Simulation summary

Crystal & Symmetry & System & Functional & Remark & Result \\
\hline
Al3NO3 & R-3m & - & PBE & - & theoretical energy gap 4.09 eV \\
TiSiC$_2$ & P3m1 & +2% (0001) biaxial strain & LDA & doubtful & low-frequency dielectric constant 19.5 \\